Calculated properties

crystal  case  functional  remark  shift of the electron barrier (positive if the effective work function rises) [eV]
O interstitial in an electrode/dielectric/electrode stack of (001)-oriented monoclinic HfO2 between TaN(001)  1.9 Å from the electrode's outer plane at interface 1, 7.5×10¹³ per cm²  LAK  one site in one model; the defect moves or rebonds away from this site; only its sign was checked against measurements  0.02